Calculated properties

TaNbSe3 in P21/m, random alloy | r2SCAN | enthalpy of formation: -0.94 eV per atom
Sr2AlNbO6 in Fm-3m, vacancy on the Al sublattice (V(Al)), at the allowed chemical potentials that minimize its formation energy | r2SCAN with HSE06 band edges (remark: further charges may be stable) | E_form (EF at midgap): 2.21 eV
MgP2O6 in C2/c, N on O's site, site 8f at 0.08 0.11 0.15 | r2SCAN with HSE06 band edges (remark: further charges may be stable) | number of unpaired electrons per defect of charge 0: 1 | number of unpaired electrons per defect of charge -1: 0.00
C18H36La2O18S6 in P-1, (01-1) surface, terminated by H (out of CH2) over O, H (out of H2S), a half-occupied layer of H, HS (out of H2S), CH (out of CH2) and CO, from the bulk band edges | r2SCAN+rVV10 | E_vac − E_VBM: 5.46 eV
laurionite-type Ba(OH)I, (100) surface, terminated by I over O | r2SCAN+rVV10 | out-of-plane displacement of outer iodine atoms (positive away from the slab centre): -0.08 Å
Ca2PtGe3 in P6/mmm | r2SCAN | NN Pt–Ge separation: 2.43 Å | NN Ca–Ge separation: 3.23 Å
C3H4BN2Cl3 in P-1, vacancy on the C sublattice (V(C)), 2i site at (0.3, 0.74, 0.8), in equilibrium with the host's decomposition products | r2SCAN+rVV10 with HSE06 band edges | E_form (EF at midgap): 1.30 eV
Ba3SrZn2W2O12 in R3m, vacancy on the Ba sublattice (V(Ba)), 3a site (0, 0, 0.25), most favorable growth conditions for the defect | r2SCAN with HSE06 band edges | defect formation energy ΔHD,q (q = +4, EF = EV): 1.74 eV | defect formation energy ΔHD,q (q = +2, EF = EV): 1.87 eV | defect formation energy ΔHD,q (q = +1, EF = EV): 3.30 eV | defect formation energy ΔHD,q (q = 0, EF = EV): 4.36 eV | defect formation energy ΔHD,q (q = -2, EF = EV): 6.04 eV
BiCuOSe in P4/nmm, Bi and Cu on each other's sites, charge: 0 | r2SCAN | ΔE for site exchange of a nearby atom pair: 2.97 eV
SrAl2Se4 in Cccm, La-on-Sr substitution (La(Sr)), at the allowed chemical potentials that minimize its formation energy | r2SCAN+rVV10 with HSE06 band edges (remark: further charges may be stable) | defect formation energy ΔHD,q (q = +1, EF = EV): -2.08 eV
CsRb2CdH5 in I4/mcm, antisite Cd on the Rb sublattice (Cd(Rb)), atomic chemical potentials pinned by the products of host decomposition | r2SCAN with HSE06 band edges | E_form (EF at midgap): 1.31 eV
BaMgO2 in Cmcm, Cl-on-O substitution (Cl(O)), Wyckoff 4c, x = 0, y = 0.69, z = 0.25 | HSE06 | (+/0) CTL above the VBM: 4.65 eV | donor ionization energy (+/0): 0.03 eV
ordered CdSe0.25S0.75 in Pmn2_1, vacancy on the Se sublattice (V(Se)) | DD-RSH-CAM (remark: further charges may be stable) | (2+/0) CTL above the VBM: 1.70 eV | (2+/0) CTL below the CBM: 0.92 eV
HfZrCN in R3m, (10-11) surface, terminated by a half-occupied layer of Zr over N and, on the other side, terminated by a half-occupied layer of Zr over C | r2SCAN | average surface formation energy: 2.81 J m-2 | mean tensile surface stress τ (in-plane average): 0.6 N/m
hexagonal La(OH)3 in P63/m | r2SCAN | formation energy relative to the convex hull: 0.0 meV/atom | E_coh per atom: 4.87 eV per atom | mass per unit volume: 4.42 g/cc [measured: density = 4.45 g/cm³ (hexagonal)]
PNF2 in Cmc2_1, vacancy on the N sublattice (V(N)), at the allowed chemical potentials that minimize its formation energy | r2SCAN+rVV10 with HSE06 band edges | defect formation energy ΔHD,q (q = +1, EF = EV): -1.01 eV | defect formation energy ΔHD,q (q = 0, EF = EV): 2.20 eV | defect formation energy ΔHD,q (q = -1, EF = EV): 6.08 eV